Calculated properties

Co$_{2}$(CN$_{2}$)N in P$\bar{4}$m2, No. 115 was studied in DFT-r2SCAN, where its volumetric mass density equals 4.24 g cm⁻³, its signed distance to the hull of all other phases (positive above) equals 158 meV/atom, its cohesive energy of the solid equals 5.09 eV atom⁻¹ and its density of states at the Fermi energy equals 0.36 per eV per atom. SrAgAl in Pnnm was studied in DFT-r2SCAN, where its volumetric mass density equals 4.88 g cm⁻³, its signed distance to the hull of all other phases (positive above) equals 2 meV/atom, its cohesive energy of the solid equals 3.05 eV atom⁻¹ and its density of states at the Fermi energy equals 0.47 per eV per atom. Within DFT-r2SCAN, GeNb$_{2}$O$_{5}$ in P$\bar{1}$, No. 2 (no spin) is found to have a volumetric mass density of 4.61 g cm⁻³ and a cohesive energy of the solid of 6.29 eV atom⁻¹. MnNbN in P4/nmm was studied in DFT-PBEsol, where its volumetric mass density equals 8.32 g cm⁻³, its signed distance to the hull of all other phases (positive above) equals 92 meV/atom and its density of states at the Fermi energy equals 0.77 per eV per atom. CuNiGa$_{2}$S$_{4}$ in Pc, No. 7 was studied in r²SCAN+rVV10, where its volumetric mass density equals 4.38 g cm⁻³, its signed distance to the hull of all other phases (positive above) equals 134 meV/atom, its cohesive energy of the solid equals 3.99 eV atom⁻¹ and its density of states at the Fermi energy equals 0.03 per eV per atom. Within DFT-r2SCAN, LaAlO$_{3}$ in C2/c, No. 15 is found to have a volumetric mass density of 4.92 g cm⁻³, a signed distance to the hull of all other phases (positive above) of 139 meV/atom and a cohesive energy of the solid of 6.69 eV atom⁻¹. In the lab, LaAlO3 (rhombohedral perovskite, R-3c) shows a density of 6.51 g/cm³. CrTi$_{2}$O$_{6}$ in P4$_{2}$/mnm, No. 136 was studied in r²SCAN+U, where its volumetric mass density equals 4.44 g cm⁻³ and its signed distance to the hull of all other phases (positive above) equals 52 meV/atom. BaMgCo$_{2}$N$_{2}$ in P4$_{2}$/mcm, No. 132 was studied in DFT-r2SCAN, where its volumetric mass density equals 5.46 g cm⁻³ and its cohesive energy of the solid equals 4.11 eV atom⁻¹. In$_{4}$Sn$_{3}$O$_{12}$ in R3, No. 146 was studied in DFT-r2SCAN, where its volumetric mass density equals 7.25 g cm⁻³, its signed distance to the hull of all other phases (positive above) equals 73 meV/atom and its cohesive energy of the solid equals 4.60 eV atom⁻¹. In the lab, In4Sn3O12 (rhombohedral, R-3) shows a density of 7.303 g/cm³ (calculated X-ray density, X-ray diffraction). Within r²SCAN+U, Mn$_{3}$SiO$_{8}$ in Pmc2$_{1}$, No. 26 is found to have a volumetric mass density of 4.63 g cm⁻³ and a signed distance to the hull of all other phases (positive above) of 62 meV/atom. Within DFT-r2SCAN, BaMn2O6 in P4/mmm is found to have a volumetric mass density of 5.21 g cm⁻³, a signed distance to the hull of all other phases (positive above) of 440 meV/atom, a cohesive energy of the solid of 4.52 eV atom⁻¹ and a density of states at the Fermi energy of 0.71 per eV per atom. Within DFT-r2SCAN, Fe$_{3}$Cu$_{5}$ in C2/m, No. 12 is found to have a volumetric mass density of 8.64 g cm⁻³, a signed distance to the hull of all other phases (positive above) of 46 meV/atom, a cohesive energy of the solid of 4.14 eV atom⁻¹ and a density of states at the Fermi energy of 0.44 per eV per atom.